Computed values

| Formula | Case | Functional | Remark | Result |
|---|---|---|---|---|
| isolated V⁰–Pd⁰ atom pair | state: lowest found, energy reference: free atoms | scalar-relativistic ωB97M-V | not checked against measurements | interatomic potential energy U(r) at r = 0.25 Å 10804.1 eV; interatomic potential energy U(r) at r = 0.3 Å 7050.9 eV; interatomic potential energy U(r) at r = 0.35 Å 4728.3 eV; interatomic potential energy U(r) at r = 0.4 Å 3303.3 eV; interatomic potential energy U(r) at r = 0.45 Å 2374.5 eV; interatomic potential energy U(r) at r = 0.5 Å 1751.1 eV |
| isolated B⁰–Pd⁰ atom pair | state: lowest found, energy reference: free atoms | scalar-relativistic Hartree-Fock | not checked against measurements | interatomic potential energy U(r) at r = 0.4 Å 903.1 eV; interatomic potential energy U(r) at r = 0.45 Å 654.4 eV; interatomic potential energy U(r) at r = 0.5 Å 487.0 eV; interatomic potential energy U(r) at r = 0.6 Å 283.2 eV; interatomic potential energy U(r) at r = 0.7 Å 165.7 eV; interatomic potential energy U(r) at r = 0.8 Å 93.66 eV |
| isolated Na⁰–I⁰ atom pair | state: lowest found, energy reference: free atoms | scalar-relativistic Hartree-Fock | not checked against measurements | interatomic potential energy U(r) at r = 0.2 Å 10348.8 eV; interatomic potential energy U(r) at r = 0.25 Å 6385.0 eV; interatomic potential energy U(r) at r = 0.3 Å 4247.3 eV; interatomic potential energy U(r) at r = 0.35 Å 2968.9 eV; interatomic potential energy U(r) at r = 0.4 Å 2111.7 eV; interatomic potential energy U(r) at r = 0.45 Å 1526.9 eV |
| an isolated pair of neutral Be and Ag atoms | lowest electronic state found, relative to the separate atoms | scalar-relativistic r2SCAN | not checked against measurements | interatomic potential energy U(r) at r = 0.125 Å 8637.8 eV; interatomic potential energy U(r) at r = 0.15 Å 6267.9 eV; interatomic potential energy U(r) at r = 0.2 Å 3708.8 eV; interatomic potential energy U(r) at r = 0.25 Å 2385.2 eV; interatomic potential energy U(r) at r = 0.3 Å 1580.9 eV; interatomic potential energy U(r) at r = 0.35 Å 1077.6 eV |
| isolated Ar⁰–As⁰ atom pair | state: lowest found, energy reference: free atoms | scalar-relativistic r2SCAN | not checked against measurements | interatomic potential energy U(r) at r = 3 Å 0.208 eV; interatomic potential energy U(r) at r = 3.25 Å 0.085 eV; interatomic potential energy U(r) at r = 3.5 Å 0.029 eV |
| isolated S⁰–Hg⁰ atom pair | state: lowest found, energy reference: free atoms | scalar-relativistic r2SCAN | not checked against measurements | interatomic potential energy U(r) at r = 0.7 Å 613.1 eV; interatomic potential energy U(r) at r = 0.8 Å 370.3 eV; interatomic potential energy U(r) at r = 0.9 Å 225.7 eV; interatomic potential energy U(r) at r = 1 Å 140.3 eV; interatomic potential energy U(r) at r = 1.1 Å 88.94 eV; interatomic potential energy U(r) at r = 1.2 Å 57.07 eV |
| isolated Pd⁰–Sb⁰ atom pair | state: lowest found, energy reference: free atoms | scalar-relativistic ωB97M-V | not checked against measurements | interatomic potential energy U(r) at r = 1.4 Å 44.86 eV; interatomic potential energy U(r) at r = 1.5 Å 28.09 eV; interatomic potential energy U(r) at r = 1.6 Å 17.26 eV; interatomic potential energy U(r) at r = 1.8 Å 5.657 eV; interatomic potential energy U(r) at r = 2 Å 0.912 eV; interatomic potential energy U(r) at r = 2.2 Å -0.856 eV |
| isolated Ne⁰–Ta⁰ atom pair | state: lowest found, energy reference: free atoms | scalar-relativistic ωB97M-V | not checked against measurements; lacks spin-orbit coupling, which matters here | interatomic potential energy U(r) at r = 1.4 Å 13.62 eV; interatomic potential energy U(r) at r = 1.5 Å 8.796 eV; interatomic potential energy U(r) at r = 1.6 Å 5.754 eV; interatomic potential energy U(r) at r = 1.8 Å 2.512 eV; interatomic potential energy U(r) at r = 2 Å 1.164 eV; interatomic potential energy U(r) at r = 2.2 Å 0.614 eV |
| isolated Zn⁰–Sr⁰ atom pair | state: lowest found, energy reference: free atoms | scalar-relativistic r2SCAN | not checked against measurements | interatomic potential energy U(r) at r = 2 Å 4.237 eV; interatomic potential energy U(r) at r = 2.2 Å 2.428 eV; interatomic potential energy U(r) at r = 2.4 Å 1.413 eV; interatomic potential energy U(r) at r = 2.6 Å 0.879 eV; interatomic potential energy U(r) at r = 2.8 Å 0.458 eV; interatomic potential energy U(r) at r = 3 Å 0.161 eV |
| an isolated pair of neutral B and Os atoms | lowest electronic state found, relative to the separate atoms | scalar-relativistic CCSD(T) | not checked against measurements; lacks spin-orbit coupling, which matters here | interatomic potential energy U(r) at r = 1.3 Å 3.955 eV; interatomic potential energy U(r) at r = 1.4 Å 0.088 eV; interatomic potential energy U(r) at r = 1.5 Å -2.316 eV |
| an isolated pair of neutral Ba and Pt atoms | lowest electronic state found, relative to the separate atoms | scalar-relativistic r2SCAN | not checked against measurements | interatomic potential energy U(r) at r = 0.4 Å 9085.8 eV; interatomic potential energy U(r) at r = 0.45 Å 6347.7 eV; interatomic potential energy U(r) at r = 0.5 Å 4589.1 eV; interatomic potential energy U(r) at r = 0.6 Å 2546.4 eV; interatomic potential energy U(r) at r = 0.7 Å 1465.0 eV; interatomic potential energy U(r) at r = 0.8 Å 880.2 eV |
| isolated Al⁰–Fe⁰ atom pair | state: lowest found, energy reference: free atoms | scalar-relativistic Hartree-Fock | not checked against measurements | interatomic potential energy U(r) at r = 1.6 Å 6.993 eV; interatomic potential energy U(r) at r = 1.8 Å 3.618 eV; interatomic potential energy U(r) at r = 2 Å 2.001 eV; interatomic potential energy U(r) at r = 2.2 Å 0.891 eV |
| isolated Sb⁰–I⁰ atom pair | state: lowest found, energy reference: free atoms | scalar-relativistic CCSD(T) | not checked against measurements | interatomic potential energy U(r) at r = 0.8 Å 785.0 eV; interatomic potential energy U(r) at r = 0.9 Å 500.3 eV; interatomic potential energy U(r) at r = 1 Å 319.4 eV; interatomic potential energy U(r) at r = 1.1 Å 207.5 eV; interatomic potential energy U(r) at r = 1.2 Å 137.9 eV; interatomic potential energy U(r) at r = 1.3 Å 93.48 eV |
| isolated H⁰–He⁰ atom pair | state: lowest found, energy reference: free atoms | scalar-relativistic CCSD(T) | not checked against measurements | interatomic potential energy U(r) at r = 0.6 Å 6.376 eV; interatomic potential energy U(r) at r = 0.7 Å 4.686 eV; interatomic potential energy U(r) at r = 0.8 Å 3.520 eV; interatomic potential energy U(r) at r = 0.9 Å 2.663 eV; interatomic potential energy U(r) at r = 1 Å 2.014 eV; interatomic potential energy U(r) at r = 1.1 Å 1.520 eV |
| isolated Ag⁰–Tl⁰ atom pair | state: lowest found, energy reference: free atoms | scalar-relativistic r2SCAN | not checked against measurements | interatomic potential energy U(r) at r = 0.4 Å 8407.1 eV; interatomic potential energy U(r) at r = 0.45 Å 5870.4 eV; interatomic potential energy U(r) at r = 0.5 Å 4235.5 eV; interatomic potential energy U(r) at r = 0.6 Å 2365.9 eV; interatomic potential energy U(r) at r = 0.7 Å 1368.6 eV; interatomic potential energy U(r) at r = 0.8 Å 811.8 eV |
| isolated B⁰–Tc⁰ atom pair | state: lowest found, energy reference: free atoms | scalar-relativistic Hartree-Fock | not checked against measurements | interatomic potential energy U(r) at r = 0.125 Å 9921.1 eV; interatomic potential energy U(r) at r = 0.15 Å 7171.6 eV; interatomic potential energy U(r) at r = 0.2 Å 4211.1 eV; interatomic potential energy U(r) at r = 0.25 Å 2730.2 eV; interatomic potential energy U(r) at r = 0.3 Å 1823.9 eV; interatomic potential energy U(r) at r = 0.35 Å 1246.1 eV |